compound, space group, functional, ΔHf [eV per atom], experiment
CsAlO2 (caesium aluminate), Fd-3m, DFT-r2SCAN, -2.8, -
CaCN2, R-3m, DFT-r2SCAN, -1.0, formation enthalpy -83.8 kcal/mol (298 K)
TiMoN2, Pnma, DFT-r2SCAN, -1.1, -
Ti2Ni3Zn, P-3m1, DFT-r2SCAN, -0.4, -
V3Al2C, P4_132, DFT-r2SCAN, -0.5, -
Mg2ZnS3, Cmc21, r2SCAN+rVV10, -1.4, -
Li2BiS3, P-1, DFT-r2SCAN, -0.9, -
TiSn2O4, P4_2/mbc, r2SCAN+rVV10, -2.3, -